Calculated properties

Calculations on an O atom (neighbours Ga at 1.83 Å (which has 4 O), Zn at 1.90 Å (3 O), In at 2.07 Å (6 O); 2.95 Å from the defect) at an O vacancy holding one H (charge -1; as H on metal; the missing O was bonded to 2 Ga and 2 Zn; nearest metals Ga at 1.8 Å, Zn at 2.5 Å, Ga at 2.9 Å, In at 3.3 Å and Zn at 3.5 Å) in low-density amorphous InGaZnO4 (5.24 g/cm³) with r2SCAN ΔSCF (remark: not checked against measurements; a learned potential made the glass; it may ionize in a larger cell; metals trap two of the electrons, and in HSE06 such forms are almost never as stable as charge +1; includes a lasting rearrangement of the glass; without the cell's charged background, about 0.2 eV higher per unit of positive charge) yield a core-level O 1s binding-energy shift (relative to its element's mean in the defect-free film) of -0.52 eV.